First-principles data

- Ga6P2AsSb3 [P1, #1], Va(Ga)[0] (site 1 of 6), 24 atoms per supercell: WC calculated energy gap between occupied and unoccupied states 0.000 eV
- Ge3Si5 [P2/m]: GFN1-xTB (tight binding) calculated energy gap between occupied and unoccupied states 0.095 eV
- In3Al3N4P2 [P1], Ge substituting for P (next to 4 Al), 1 in 4: TM calculated energy gap between occupied and unoccupied states 0.000 eV
- ordered GaP0.5As0.25Sb0.25 [Pm, #6], Sb(As)[0], 32 atoms per supercell: r2SCAN+SOC calculated energy gap between occupied and unoccupied states 0.184 eV